{"formula": "MgZnAg4Si2S8", "sg": "Amm2", "xc": "PBEsol", "CBM effective mass [mₑ]": 0.20}
{"formula": "La₂YAg", "sg": "I4/mmm", "xc": "PET-OMat-S (machine-learned potential)", "bulk modulus B [GPa]": 34}
{"formula": "WMo3VC5", "sg": "Amm2", "case": "-2% uniaxial strain along [001]", "xc": "r2SCAN", "cell parameter a [Å]": 2.810, "cell parameter along the b axis [Å]": 2.922, "c lattice constant [Å]": 24.54, "ρ [g/cc]": 9.604, "mean distance to the closest neighbouring atom [Å]": 2.163, "min. W–1NN distance [Å]": 2.175}
{"formula": "AlB5N5P", "sg": "P-6m2", "xc": "r2SCAN", "remark": "doubtful: the smearing may have much effect on the result", "calculated bandgap [eV]": 0.16}
{"formula": "KAgO₂", "sg": "Pmmm", "case": "-2% biaxial strain in the (001) plane", "xc": "PET-MAD-S 1.6 (machine-learned potential)", "strain energy per atom [meV atom⁻¹]": 5.550, "average in-plane stress (tensile positive) [GPa]": -2.940}
{"formula": "VO", "sg": "I4̄m2", "xc": "PBEsol", "net spin moment [μB/atom]": 0.00}
{"formula": "GaAl₅P₄Sb₂", "sg": "Cm", "xc": "GW (G0W0 from PBE)", "calculated bandgap [eV]": 1.35}
{"formula": "Ca₂MnI₆", "sg": "P3̄1m", "xc": "HSE06", "calculated bandgap [eV]": 4.13}